regular homopolar Si-Si bond near the Si4O5N2/Si(001) interface, 0.1 Å into the amorphous Si4O5N2 from interface 2, total charge 0, reaction: Si-Si + HF → Si-F + H-Si by r²SCAN (remark: one path at one site in one model; the reactants have a lower arrangement; not checked against measurements) → initial-state energy relative to the isolated neutral site and gas-phase HF 0.13 eV
ordinary Ge–Ge bond in the vicinity of the interface of nitrided GeO2 with (001) germanium, 1.1 Å into the Ge from interface 2, total charge 0, reaction: among the atoms of Ge-Ge + HF, a step that breaks Ge-Ge and F-H and forms Ge-H, Ge-H and Ge-F by r2SCAN+rVV10 (remark: one path at one site in one model; not checked against measurements) → initial-state energy relative to the isolated neutral site and gas-phase HF -0.20 eV, final-state energy relative to the isolated neutral site and gas-phase HF 0.36 eV
O vacancy near the interface of SiO2 on Si-strained Si0.75Ge0.25(001), 0.1 Å into the amorphous SiO2 from interface 1, total charge 0, reaction: Si-Si + HF → Si-F + H-Si by RPBE (remark: one path at one site in one model; not checked against measurements) → initial-state energy relative to the isolated neutral site and gas-phase HF 0.45 eV, apparent reaction barrier measured from the isolated neutral site and gaseous HF 2.07 eV, final-state energy relative to the isolated neutral site and gas-phase HF -0.35 eV
near-interface V_O at Si(001)/SiO2, interface model 2, 1.4 Å into the Si from interface 1, total charge 0, reaction: Si-Si + HF → Si-F + H-Si by r²SCAN (remark: one path at one site in one model; may include a change elsewhere in the stack; not checked against measurements) → initial-state energy relative to the isolated neutral site and gas-phase HF -0.30 eV, apparent reaction barrier measured from the isolated neutral site and gaseous HF 1.19 eV, final-state energy relative to the isolated neutral site and gas-phase HF -0.73 eV